Calculated properties

| Crystal | Symmetry | System | Functional | Remark | Principal ²⁷Al hyperfine coupling of smallest magnitude [MHz] | Intermediate-magnitude principal value of the ²⁷Al hyperfine tensor [MHz] | Largest-magnitude principal component of A(²⁷Al) [MHz] |
|---|---|---|---|---|---|---|---|
| α-Al₂O₃ | R3̄c, rhombohedral | As_Al defect, charge -1, spin 1/2, about C3 symmetry, nucleus: Al with 6 O at 1.89 to 1.95 Å, 3.11 Å from the atom with the most spin | HSE | the isotropic part lacks core polarization | -0.86 | -2.58 | -2.58 |
| w-AlN | - | Ge_N defect, charge +1, spin 1, about Cs symmetry, nucleus: Al with 4 N at 1.86 to 1.93 Å, 4.71 Å from the atom with the most spin, mean of 2 alike | HSE | the isotropic part lacks core polarization | 4.68 | 4.89 | 7.71 |